{"compound": "BiSiS3", "space_group": "#148", "method": "DD-r2SCANH with spin-orbit coupling", "offset of the lowest direct gap above the band gap computed with DD-r²SCANH [eV]": 0.00}
{"compound": "SbSiAs4Te3", "space_group": "#147", "method": "DD-r2SCANH with spin-orbit coupling", "offset of the lowest direct gap above the band gap computed with DD-r²SCANH [eV]": 0.11}
{"compound": "ZnZrO3", "space_group": "#161", "method": "DD-r2SCANH with spin-orbit coupling", "offset of the lowest direct gap above the band gap computed with DD-r²SCANH [eV]": 0.00}
{"compound": "CdGeN2", "space_group": "#122", "method": "DD-r2SCANH with spin-orbit coupling", "offset of the lowest direct gap above the band gap computed with DD-r²SCANH [eV]": 0.00}
{"compound": "PbScIn9Hf(BO3)12", "space_group": "#143", "method": "DD-r2SCANH with spin-orbit coupling", "offset of the lowest direct gap above the band gap computed with DD-r²SCANH [eV]": 0.21}
{"compound": "chalcopyrite GaAlAs2", "method": "DD-r2SCANH with spin-orbit coupling", "offset of the lowest direct gap above the band gap computed with DD-r²SCANH [eV]": 0.00}
{"compound": "spinel AgIn5S8", "method": "DD-r2SCANH with spin-orbit coupling", "offset of the lowest direct gap above the band gap computed with DD-r²SCANH [eV]": 0.05}
{"compound": "Y3BeBS7", "space_group": "#173", "method": "DD-r2SCANH with spin-orbit coupling", "offset of the lowest direct gap above the band gap computed with DD-r²SCANH [eV]": 0.05}
{"compound": "ScSeBr", "space_group": "#59", "method": "DD-r2SCANH with spin-orbit coupling", "offset of the lowest direct gap above the band gap computed with DD-r²SCANH [eV]": 0.05}
{"compound": "Na2CuAs", "space_group": "#63", "method": "DD-r2SCANH with spin-orbit coupling", "offset of the lowest direct gap above the band gap computed with DD-r²SCANH [eV]": 0.13}
{"compound": "Ba3W2O9", "space_group": "#167", "method": "DD-r2SCANH with spin-orbit coupling", "offset of the lowest direct gap above the band gap computed with DD-r²SCANH [eV]": 0.04}
{"compound": "BaLuCuSe3", "space_group": "#63", "method": "DD-r2SCANH with spin-orbit coupling", "offset of the lowest direct gap above the band gap computed with DD-r²SCANH [eV]": 0.29}